HSE06 hybrid DFT gives triclinic Na₂YAgIBr₅ (space group P1) (remark: doubtful: the cell and its end members may not have kept one structure) a mixing energy relative to Na₂YAgI₆ and Na₂YAgBr₆ in the R3 structure of -4.040 meV per atom.